First-principles data

the study of adsorption in BEEF-vdW (on RPBE's structures) gives a (001)-oriented surface of Ta4N5 in I4/m a Bayesian error estimate σ for the adsorption energy of oxygen (BEEF-vdW) of 0.31 eV. the study of adsorption in BEEF-vdW (on RPBE's structures) gives a (10-14)-oriented surface of ScTiN2 in R-3m a Bayesian error estimate σ for the adsorption energy of oxygen (BEEF-vdW) of 0.42 eV. the study of adsorption in BEEF-vdW (on RPBE's structures) predicts that the (110) surface of Fe5Co4 in I4/mmm has a Bayesian error estimate σ for the adsorption energy of oxygen (BEEF-vdW) of 0.21 eV. the study of adsorption in BEEF-vdW (on RPBE's structures) gives the (001) surface of Fe4Ni in Fmmm a Bayesian error estimate σ for the adsorption energy of oxygen (BEEF-vdW) of 0.20 eV. the study of adsorption in BEEF-vdW (on RPBE's structures) gives a (311)-oriented surface of YAl2 in Fd-3m a Bayesian error estimate σ for the adsorption energy of oxygen (BEEF-vdW) of 0.42 eV. the study of adsorption in BEEF-vdW (on RPBE's structures) gives a (100)-oriented surface of ScZr3N4 in Pm-3m a Bayesian error estimate σ for the adsorption energy of oxygen (BEEF-vdW) of 0.38 eV. the study of adsorption in BEEF-vdW (on RPBE's structures) gives the (111) surface of Ta4BeB3 in Pmm2 (slab: large) a Bayesian error estimate σ for the adsorption energy of oxygen (BEEF-vdW) of 0.28 eV. the study of adsorption in BEEF-vdW (on RPBE's structures) gives a (0001)-oriented surface of PtSe in R-3m a Bayesian error estimate σ for the adsorption energy of oxygen (BEEF-vdW) of 0.06 eV, a BEEF-vdW ensemble spread in ΔE_ads(OOH) of 0.26 eV and a BEEF-vdW error estimate for the adsorption energy of O relative to that of OOH of 0.20 eV. the study of adsorption in BEEF-vdW (on RPBE's structures) predicts that the (10-12) surface of TaBeB in P63/mmc (slab: large) has a Bayesian error estimate σ for the adsorption energy of oxygen (BEEF-vdW) of 0.30 eV. the study of adsorption in BEEF-vdW (on RPBE's structures) predicts that a (0001)-oriented surface of Sc10Ga3Sb3 in P-62m has a Bayesian error estimate σ for the adsorption energy of oxygen (BEEF-vdW) of 0.48 eV. the study of adsorption in BEEF-vdW (on RPBE's structures) gives a (0001)-oriented surface of Fe4CoGa2 in R-3m a Bayesian error estimate σ for the adsorption energy of oxygen (BEEF-vdW) of 0.20 eV. the study of adsorption in BEEF-vdW (on RPBE's structures) predicts that a (100)-oriented surface of Sc4Sb3 in I-43d has a Bayesian error estimate σ for the adsorption energy of oxygen (BEEF-vdW) of 0.46 eV. the study of adsorption in BEEF-vdW (on RPBE's structures) gives a (011)-oriented surface of MnP-type PtGe in Pnma a Bayesian error estimate σ for the adsorption energy of oxygen (BEEF-vdW) of 0.20 eV, a BEEF-vdW ensemble spread in ΔE_ads(CO) of 0.15 eV and a BEEF-vdW error estimate for the adsorption energy of O relative to that of CO of 0.27 eV. the study of adsorption in BEEF-vdW (on RPBE's structures) gives a (110)-oriented surface of MnPtZn2 in Fm-3m (slab: large) a Bayesian error estimate σ for the adsorption energy of oxygen (BEEF-vdW) of 0.25 eV. the study of adsorption in BEEF-vdW (on RPBE's structures) gives a (010)-oriented surface of VMo in Cmmm a Bayesian error estimate σ for the adsorption energy of oxygen (BEEF-vdW) of 0.19 eV, a Bayesian error estimate σ for the adsorption energy of nitrogen (BEEF-vdW) of 0.29 eV and a spread of the difference between the N* and O* binding energies across the BEEF-vdW ensemble of 0.31 eV. the study of adsorption in BEEF-vdW (on RPBE's structures) predicts that a (11-20)-oriented surface of Fe6CoGe in R-3m (slab: large) has a Bayesian error estimate σ for the adsorption energy of oxygen (BEEF-vdW) of 0.20 eV. the study of adsorption in BEEF-vdW (on RPBE's structures) gives a (20-1)-oriented surface of Sm3Pt8Ge3 in C2/m a Bayesian error estimate σ for the adsorption energy of oxygen (BEEF-vdW) of 0.37 eV, a BEEF-vdW ensemble spread in ΔE_ads(CO) of 0.11 eV and a BEEF-vdW error estimate for the adsorption energy of O relative to that of CO of 0.41 eV. the study of adsorption in BEEF-vdW (on RPBE's structures) predicts that a (101)-oriented surface of MnP-type MoAs has a Bayesian error estimate σ for the adsorption energy of oxygen (BEEF-vdW) of 0.18 eV, a Bayesian error estimate σ for the adsorption energy of nitrogen (BEEF-vdW) of 0.17 eV and a spread of the difference between the N* and O* binding energies across the BEEF-vdW ensemble of 0.16 eV. the study of adsorption in BEEF-vdW (on RPBE's structures) predicts that a (10-14)-oriented surface of YNbN2 in R-3m (slab: large) has a Bayesian error estimate σ for the adsorption energy of oxygen (BEEF-vdW) of 0.34 eV. the study of adsorption in BEEF-vdW (on RPBE's structures) gives the (0001) surface of PdTe in R-3m a Bayesian error estimate σ for the adsorption energy of oxygen (BEEF-vdW) of 0.13 eV, a BEEF-vdW ensemble spread in ΔE_ads(OOH) of 0.31 eV and a BEEF-vdW error estimate for the adsorption energy of O relative to that of OOH of 0.20 eV. the study of adsorption in BEEF-vdW (on RPBE's structures) gives a (10-12)-oriented surface of hexagonal MnNiGa a Bayesian error estimate σ for the adsorption energy of oxygen (BEEF-vdW) of 0.23 eV, a Bayesian error estimate σ for the adsorption energy of nitrogen (BEEF-vdW) of 0.27 eV and a spread of the difference between the N* and O* binding energies across the BEEF-vdW ensemble of 0.28 eV. the study of adsorption in BEEF-vdW (on RPBE's structures) gives the (010) surface of B33 ZrNi in Cmcm a Bayesian error estimate σ for the adsorption energy of oxygen (BEEF-vdW) of 0.27 eV. the study of adsorption in BEEF-vdW (on RPBE's structures) gives a (211)-oriented surface of tetragonal Fe2B in I4/mcm a Bayesian error estimate σ for the adsorption energy of oxygen (BEEF-vdW) of 0.15 eV. the study of adsorption in BEEF-vdW (on RPBE's structures) gives a (110)-oriented surface of ScRh2Cd in Fm-3m a Bayesian error estimate σ for the adsorption energy of oxygen (BEEF-vdW) of 0.28 eV. the study of adsorption in BEEF-vdW (on RPBE's structures) gives a (111)-oriented surface of Co19Si8B4 in C2 a Bayesian error estimate σ for the adsorption energy of oxygen (BEEF-vdW) of 0.16 eV. the study of adsorption in BEEF-vdW (on RPBE's structures) predicts that the (100) surface of BaNiSi in P21/c (slab: large) has a Bayesian error estimate σ for the adsorption energy of oxygen (BEEF-vdW) of 0.41 eV. the study of adsorption in BEEF-vdW (on RPBE's structures) predicts that a (110)-oriented surface of Fe3Si in Fm-3m has a Bayesian error estimate σ for the adsorption energy of oxygen (BEEF-vdW) of 0.21 eV. the study of adsorption in BEEF-vdW (on RPBE's structures) predicts that a (001)-oriented surface of ZrMoN in P4/nmm has a Bayesian error estimate σ for the adsorption energy of oxygen (BEEF-vdW) of 0.39 eV. the study of adsorption in BEEF-vdW (on RPBE's structures) predicts that a (100)-oriented surface of Zr4BN3 in Pm-3m has a Bayesian error estimate σ for the adsorption energy of oxygen (BEEF-vdW) of 0.26 eV.